- MgO2 in No. 205, neutral Li at an interstitial site (Li_i), 24 atoms per supercell: r2SCAN largest displacement magnitude among host-lattice atoms 0.263 Å
- Pt2Al3 in No. 164, neutral H at an interstitial site (H_i), 30 atoms per supercell: PBE largest displacement magnitude among host-lattice atoms 0.168 Å
- SiO2 in No. 182, neutral interstitial O (O_i), 36 atoms per supercell: PBE largest displacement magnitude among host-lattice atoms 0.304 Å
- TiNbRu4Al2 in R-3m, neutral C interstitial, 32-atom cell: PBE largest displacement magnitude among host-lattice atoms 0.413 Å
- tetragonal ZrO2, neutral O monovacancy (V_O), 24 atoms per supercell: r2SCAN largest displacement magnitude among host-lattice atoms 0.086 Å
- Si13C3 in No. 6, neutral Cu at an interstitial site (Cu_i), 32 atoms per supercell: PBE largest displacement magnitude among host-lattice atoms 0.591 Å
- β-MnO2 in No. 136, neutral interstitial O (O_i), 24 atoms per supercell: PBEsol largest displacement magnitude among host-lattice atoms 0.349 Å
- Mg2SiO4 in Pbam, neutral Mg interstitial, 28-atom cell: PBEsol largest displacement magnitude among host-lattice atoms 0.835 Å
- Zn6SSe4Te in P3m1, neutral F interstitial, 36-atom cell: PBEsol largest displacement magnitude among host-lattice atoms 0.256 Å
- L12 LaPd3 in Pm-3m, neutral Pd interstitial, 32-atom cell: r2SCAN largest displacement magnitude among host-lattice atoms 0.519 Å
- Hf2Ti3CN4 in No. 160, neutral interstitial N (N_i), 40 atoms per supercell: PBEsol largest displacement magnitude among host-lattice atoms 0.473 Å
- Pb2HfTiO6 in No. 99, neutral interstitial Hf (Hf_i), 30 atoms per supercell: PBE largest displacement magnitude among host-lattice atoms 1.091 Å
- β-GaS in No. 194, neutral interstitial Ga (Ga_i), 32 atoms per supercell: PBE+D3(BJ) largest displacement magnitude among host-lattice atoms 0.192 Å
- Si3CSn2 in P3m1, neutral C-on-Si antisite (next to 1 C), 24-atom cell: PBEsol largest displacement magnitude among host-lattice atoms 0.337 Å
- GaAlNP in No. 156, neutral Ga monovacancy (V_Ga), 36 atoms per supercell: PBEsol largest displacement magnitude among host-lattice atoms 0.502 Å
- Sb2Se3 in No. 62, neutral O at an interstitial site (O_i), 40 atoms per supercell: PBE+D3(BJ) largest displacement magnitude among host-lattice atoms 0.686 Å